| Formula | Symmetry | System | Functional | Remark | E_surf [J/m²] | measured |
|---|---|---|---|---|---|---|
| 6H-ZnS | - | (10-10) face, 4.4 Å thick film | DFT-LDA | - | 1.0 | - |
| rhombohedral C2 Nb1 V1 | R-3m | (10-10) face, 3.6 Å thick film | GGA-PBEsol | doubtful: it includes the strain energy of another functional's geometry | 3.1 | - |
| K2PtH4 | I4/mmm | (100) surface, 5.7 Å film | GGA-PBE | doubtful: it includes the strain energy of another functional's geometry | 0.3 | - |
| monoclinic Ge1 Mg1 O3 | C2/m | (001) face, 22.9 Å thick film | PET-OMAD-S (machine-learned potential) | - | 1.4 | - |
| orthorhombic Hf1 Si2 Zr1 | Pmc21 | (010) face, 5.2 Å thick film | DFT-LDA | doubtful: it includes the strain energy of another functional's geometry | 2.6 | - |
| layered LiCoO2 | - | (11-20) face, 8.4 Å thick film | GGA-PBEsol | - | 2.3 | - |
| Ti | Fm-3m | (111) surface, 9.5 Å film | vdW-DF-cx | doubtful: it includes the strain energy of another functional's geometry | 2.1 | Ti (P63/mmc): mean surface energy 1.7 J/m² |
| rhombohedral B2 N1 P1 | R3m | (11-20) face, 7.2 Å thick film | PET-MAD-S 1.6 (machine-learned potential) | - | 0.6 | - |
| orthorhombic ZnGeN2 | Pna21 | (100) face, 11.0 Å thick film | PBE+D3(BJ) | doubtful: it includes the strain energy of another functional's geometry | 1.9 | - |
| PdNi | R-3m | (11-20) surface, 6.6 Å film | GGA-PBE | doubtful: it includes the strain energy of another functional's geometry | 1.9 | - |
| rhombohedral S1 Te1 Zn2 | R3m | (11-20) face, 4.0 Å thick film | GGA-PBE | doubtful: it includes the strain energy of another functional's geometry | 0.2 | - |
| CoNi2Si6 | I4/mmm | (100) surface, 5.7 Å film | GGA-PBE | - | 1.5 | - |
| CoPtGe2 | Pmn21 | (100) surface, 7.2 Å film | GGA-PBE | - | 1.5 | - |
| monoclinic Hf1 O4 Zr1 | P21/m | (010) face, 7.2 Å thick film | GGA-PBE | - | 0.9 | - |
| rhombohedral As1 In2 Sb1 | R3m | (11-20) face, 11.2 Å thick film | r2SCAN meta-GGA | doubtful: it includes the strain energy of another functional's geometry | 0.4 | - |
| SiC | P63/mmc | (10-10) surface, 4.9 Å film | GGA-PBEsol | - | 2.9 | SiC (phase not stated): mean surface energy 2.8 J/m² (ceramic) |
| Si2N2O | Cmc21 | (010) surface, 11.0 Å film | r2SCAN meta-GGA | - | 2.3 | - |
| Ni2In-type Zr2Al | - | (11-20) face, 4.9 Å thick film | GGA-PBEsol | - | 1.8 | - |
| Ti3Pt2NiGe3 | I-4m2 | (100) surface, 4.1 Å film | GGA-PBE | - | 1.6 | - |
| rock-salt HfN | Fm-3m | (001) face, 11.3 Å thick film | GGA-PBEsol | - | 1.7 | - |
| tetragonal Au1 Si3 Sr1 | I4mm | (100) face, 6.6 Å thick film | BLYP | doubtful: it includes the strain energy of another functional's geometry | 0.3 | - |
| rhombohedral Co1 Cu1 Ge2 Hf2 | R3m | (11-20) face, 6.2 Å thick film | PET-OMat-S (machine-learned potential) | - | 1.8 | - |
| trigonal As1 In2 P1 | P3m1 | (11-20) face, 4.2 Å thick film | r2SCAN meta-GGA | - | 0.5 | - |
| hcp Tc | P63/mmc | (10-10) face, 7.1 Å thick film | PET-OMat-S (machine-learned potential) | - | 2.6 | - |